A C-on-Si antisite defect paired with a Mg-on-Si substitution in 4H-CSi (4H polytype, charge 0, spin 1, on the hexagonal site of Si and the quasi-cubic site of Si, about C1 symmetry, nucleus: Si with 4 C at 1.82 to 1.89 Å, 1.86 Å from the atom with the most spin) was studied in DD-PBE0 on HSE06 geometries (remark: the ground state is unsure; the isotropic part lacks core polarization), where its ²⁹Si Fermi contact term equals 19.3 MHz and its anisotropic HF interaction constant b for ²⁹Si (defined by A∥ = a + 2b) equals 0.31 MHz.
Pt on a lattice site paired with Sn on a lattice site in Si (charge -1, spin 1/2, about C1 symmetry, nucleus: Si with 1 Pt at 2.31 Å and 3 Si at 2.33 to 2.37 Å, 2.31 Å from the atom with the most spin) was studied in PBEsol on HSE06 geometries (remark: not a gapped ground state in this method; sensitive to the k-mesh; rough, as it's sensitive to the k-mesh; the isotropic part lacks core polarization), where its ²⁹Si Fermi contact term equals -36.7 MHz and its anisotropic HF interaction constant b for ²⁹Si (defined by A∥ = a + 2b) equals -8.19 MHz.
Within HSE06, a Hf-on-Si substitution paired with a Hf-on-Si substitution in beta-N4Si3 (charge -1, spin 1/2, about C1 symmetry, nucleus: Si with 4 N at 1.67 to 1.77 Å, 3.07 Å from the atom with the most spin) (remark: the isotropic part lacks core polarization) is found to have a ²⁹Si Fermi contact term of -19.5 MHz and an anisotropic HF interaction constant b for ²⁹Si (defined by A∥ = a + 2b) of -1.82 MHz.